Relaxed structures from a DFT study of F on N's site next to Sc on Ga's site in GaN (P63mc)

They can include metastable forms, forms that only their symmetry keeps from distorting, and reference structures, such as a clean host or a free molecule. Many lattices were held, and may come from another functional. Learned potentials proposed many of the starting structures, and made any amorphous part.

A supercell with the defect (1 F, 35 Ga, 35 N and 1 Sc atoms, charge +2), relaxed in r2SCAN:
72
Lattice="-7.9599 2.7574 5.1846 7.9599 -2.7574 5.1846 4.7759 8.2721 5.1846" pbc="T T T"
N 0.012 1.842 1.994
Ga -1.612 0.91 2.231
Ga 1.638 0.9 2.579
F -1.749 0.843 4.509
N 1.667 0.88 4.522
N 4.792 0.927 4.542
N -3.168 3.682 4.539
N 3.184 3.675 4.543
N -0.001 3.75 4.524
N 6.363 -1.843 4.584
Ga 4.745 -0.9 5.148
Sc -0.012 1.824 5.13
Ga 3.214 1.845 5.188
Ga 6.372 1.846 5.184
Ga -1.586 4.633 5.196
Ga 1.608 4.608 5.187
Ga 4.774 4.584 5.185
Ga 3.179 7.317 5.151
Ga -3.449 1.971 5.281
N 4.751 -0.906 7.129
N 3.186 1.839 7.139
N 6.363 1.843 7.132
N -4.764 4.602 7.124
N -1.587 4.602 7.138
N 1.591 4.593 7.136
N 4.774 4.599 7.135
N 7.959 4.591 7.138
N 3.18 7.327 7.13
N 6.37 7.344 7.13
N 0 7.353 7.139
N -3.184 1.839 7.152
N -0.005 1.832 7.178
Ga -1.59 0.922 7.81
Ga 1.606 0.917 7.787
Ga 4.779 0.936 7.764
Ga 7.96 0.964 7.765
Ga -3.173 3.707 7.789
Ga 0.001 3.687 7.782
Ga 3.186 3.681 7.768
Ga 6.36 3.68 7.772
Ga 9.529 3.667 7.792
Ga -4.773 6.439 7.779
Ga -1.594 6.44 7.779
Ga 1.575 6.422 7.764
Ga 4.785 6.426 7.766
Ga 7.943 6.412 7.792
Ga -0.011 9.181 7.768
N 1.608 0.916 9.741
N -0.004 3.678 9.733
N 3.188 3.694 9.72
N 6.366 3.692 9.721
N 9.55 3.677 9.728
N -1.593 6.436 9.727
N 1.567 6.424 9.719
N 7.961 6.415 9.729
N 4.782 6.455 9.725
N -3.191 9.179 9.723
N -0.026 9.179 9.722
Ga 0.023 1.849 10.342
Ga 3.179 1.875 10.366
Ga 1.578 4.566 10.366
Ga 4.79 4.578 10.371
Ga 7.962 4.586 10.374
Ga -0.021 7.342 10.382
Ga 6.396 7.34 10.383
Ga -1.635 10.106 10.368
Ga 3.16 7.07 10.463
N 1.6 4.599 12.311
N 4.775 4.6 12.316
N 3.181 7.358 12.334
N 6.369 7.354 12.327
Ga 4.795 6.424 12.969

A supercell with the defect (1 F, 35 Ga, 35 N and 1 Sc atoms, charge +2), relaxed in HSE06:
72
Lattice="-7.9599 2.7574 5.1846 7.9599 -2.7574 5.1846 4.7759 8.2721 5.1846" pbc="T T T"
N 0.011 1.842 1.99
Ga -1.61 0.911 2.214
Ga 1.636 0.899 2.576
F -1.727 0.854 4.522
N 1.668 0.877 4.52
N 4.793 0.927 4.541
N -3.17 3.681 4.541
N 3.183 3.675 4.544
N -0.001 3.754 4.522
N 6.362 -1.842 4.586
Ga 4.743 -0.9 5.144
Sc 0.002 1.833 5.138
Ga 3.178 7.316 5.147
Ga 3.215 1.843 5.186
Ga 6.371 1.846 5.184
Ga -1.586 4.634 5.194
Ga 1.608 4.612 5.186
Ga 4.774 4.583 5.184
Ga -3.455 1.976 5.284
N 4.753 -0.908 7.128
N 3.185 1.838 7.139
N 6.362 1.843 7.132
N -4.765 4.601 7.125
N -1.588 4.602 7.137
N 1.591 4.594 7.136
N 4.773 4.599 7.136
N 7.958 4.591 7.138
N 3.18 7.33 7.129
N 6.368 7.343 7.13
N 0 7.353 7.141
N -3.187 1.839 7.152
N -0.006 1.832 7.185
Ga -1.592 0.921 7.81
Ga 1.607 0.916 7.788
Ga 4.779 0.935 7.764
Ga 7.959 0.964 7.762
Ga -3.173 3.708 7.788
Ga 0 3.69 7.783
Ga 3.185 3.681 7.766
Ga 6.359 3.68 7.771
Ga 9.527 3.666 7.792
Ga -4.774 6.438 7.779
Ga -1.594 6.439 7.78
Ga 1.576 6.423 7.764
Ga 4.782 6.426 7.766
Ga 7.941 6.41 7.792
Ga -0.011 9.181 7.767
N 1.608 0.915 9.742
N -0.004 3.679 9.734
N 3.186 3.693 9.721
N 6.365 3.692 9.722
N 9.55 3.678 9.727
N -1.592 6.436 9.728
N 1.57 6.425 9.721
N 7.96 6.414 9.729
N 4.779 6.452 9.727
N -3.191 9.179 9.723
N -0.024 9.181 9.724
Ga 0.024 1.85 10.335
Ga 3.177 1.876 10.365
Ga 1.577 4.565 10.366
Ga 4.79 4.574 10.371
Ga 7.961 4.586 10.374
Ga -0.02 7.343 10.382
Ga 6.396 7.337 10.382
Ga -1.637 10.105 10.368
Ga 3.161 7.06 10.467
N 1.599 4.599 12.311
N 4.774 4.599 12.317
N 3.181 7.356 12.334
N 6.369 7.353 12.327
Ga 4.795 6.422 12.969

A supercell with the defect (1 F, 35 Ga, 35 N and 1 Sc atoms, charge +2), relaxed in PBEsol:
72
Lattice="-7.9599 2.7574 5.1846 7.9599 -2.7574 5.1846 4.7759 8.2721 5.1846" pbc="T T T"
N 0.013 1.843 1.988
Ga -1.61 0.911 2.223
Ga 1.636 0.9 2.579
F -1.742 0.847 4.509
N 1.666 0.881 4.523
N 4.792 0.928 4.542
N -3.17 3.685 4.538
N 0 3.749 4.525
N 3.185 3.676 4.543
N 6.362 -1.842 4.58
Ga 4.744 -0.9 5.146
Sc -0.012 1.824 5.131
Ga 3.178 7.317 5.149
Ga 3.212 1.845 5.188
Ga 6.371 1.846 5.185
Ga -1.586 4.631 5.196
Ga 1.609 4.608 5.188
Ga 4.775 4.583 5.186
Ga -3.454 1.975 5.284
N 4.751 -0.906 7.127
N 3.186 1.84 7.139
N 6.364 1.843 7.133
N -4.766 4.602 7.125
N -1.588 4.603 7.138
N 1.592 4.593 7.136
N 4.774 4.599 7.135
N 7.959 4.591 7.138
N 3.18 7.327 7.129
N 6.369 7.345 7.131
N 0.001 7.352 7.14
N -3.187 1.84 7.154
N -0.005 1.833 7.176
Ga -1.591 0.922 7.806
Ga 1.607 0.918 7.786
Ga 4.779 0.936 7.764
Ga 7.96 0.963 7.766
Ga -3.173 3.709 7.79
Ga 0.001 3.689 7.78
Ga 3.186 3.681 7.768
Ga 6.36 3.68 7.773
Ga 9.528 3.666 7.793
Ga -4.773 6.439 7.78
Ga -1.593 6.44 7.781
Ga 1.577 6.423 7.765
Ga 4.784 6.426 7.766
Ga 7.942 6.412 7.793
Ga -0.01 9.181 7.768
N 1.608 0.916 9.739
N -0.004 3.68 9.731
N 3.187 3.694 9.721
N 6.366 3.691 9.722
N 9.55 3.676 9.728
N -1.592 6.436 9.728
N 1.568 6.424 9.719
N 7.96 6.414 9.729
N 4.784 6.451 9.724
N -3.19 9.179 9.723
N -0.027 9.179 9.722
Ga 0.023 1.85 10.336
Ga 3.177 1.876 10.367
Ga 1.577 4.565 10.367
Ga 4.791 4.575 10.373
Ga 7.961 4.585 10.376
Ga -0.019 7.343 10.383
Ga 6.395 7.34 10.384
Ga -1.636 10.107 10.369
Ga 3.163 7.062 10.466
N 1.599 4.598 12.312
N 4.775 4.599 12.317
N 3.181 7.355 12.336
N 6.369 7.354 12.327
Ga 4.796 6.423 12.97

A supercell with the defect (1 F, 35 Ga, 35 N and 1 Sc atoms, charge +2), relaxed in RPBE:
72
Lattice="-7.9599 2.7574 5.1846 7.9599 -2.7574 5.1846 4.7759 8.2721 5.1846" pbc="T T T"
N 0.014 1.843 1.996
Ga -1.611 0.91 2.229
Ga 1.638 0.9 2.58
F -1.754 0.84 4.495
N 1.661 0.883 4.525
N 4.791 0.928 4.542
N -3.165 3.684 4.537
N -0.001 3.742 4.527
N 3.184 3.676 4.542
N 6.363 -1.842 4.586
Ga 4.744 -0.899 5.148
Sc -0.018 1.82 5.128
Ga 3.211 1.846 5.189
Ga 6.371 1.846 5.184
Ga -1.584 4.632 5.197
Ga 1.608 4.605 5.188
Ga 4.775 4.583 5.185
Ga 3.178 7.316 5.152
Ga -3.454 1.975 5.283
N 4.749 -0.905 7.13
N 3.185 1.841 7.139
N 6.365 1.843 7.132
N -4.764 4.602 7.124
N -1.587 4.602 7.138
N 1.591 4.592 7.136
N 4.775 4.6 7.135
N 7.96 4.592 7.138
N 3.181 7.325 7.132
N 6.371 7.345 7.13
N 0 7.353 7.14
N -3.182 1.839 7.154
N -0.006 1.832 7.169
Ga -1.588 0.923 7.811
Ga 1.605 0.919 7.786
Ga 4.78 0.937 7.764
Ga 7.961 0.963 7.767
Ga -3.173 3.708 7.789
Ga 0.001 3.686 7.779
Ga 3.186 3.682 7.767
Ga 6.361 3.68 7.772
Ga 9.529 3.667 7.793
Ga -4.772 6.439 7.779
Ga -1.593 6.44 7.78
Ga 1.575 6.422 7.764
Ga 4.786 6.427 7.766
Ga 7.944 6.412 7.793
Ga -0.011 9.181 7.768
N 1.609 0.916 9.74
N -0.005 3.677 9.731
N 3.189 3.696 9.72
N 6.367 3.691 9.721
N 9.549 3.675 9.728
N -1.592 6.435 9.727
N 1.565 6.424 9.718
N 7.96 6.415 9.73
N 4.785 6.457 9.724
N -3.191 9.179 9.723
N -0.027 9.177 9.721
Ga 0.025 1.849 10.344
Ga 3.18 1.877 10.364
Ga 1.576 4.565 10.365
Ga 4.792 4.578 10.371
Ga 7.962 4.585 10.375
Ga -0.02 7.343 10.384
Ga 6.396 7.342 10.385
Ga -1.636 10.106 10.368
Ga 3.161 7.063 10.465
N 1.6 4.599 12.311
N 4.775 4.601 12.316
N 3.182 7.36 12.336
N 6.369 7.356 12.328
Ga 4.795 6.425 12.969
